DFT results

We ran r²SCAN+rVV10 on a free-standing (0001) film of 10 cation layers cut from layered hexagonal (P63/mmc) ZnO (bare slab, Miller indices for a 3.4 × 3.4 × 4.4 Å cell) (remark: not checked against measurements) and found that its surface stress component parallel to the 3.42 Å lattice vector (positive = tensile) is 2.72 N/m, its in-plane surface stress normal to the 3.42 Å lattice vector (positive = tensile) is 2.69 N/m and its magnitude of the surface stress f$_{xy}$ (x along the 3.42 Å cell edge) is 0.01 N/m.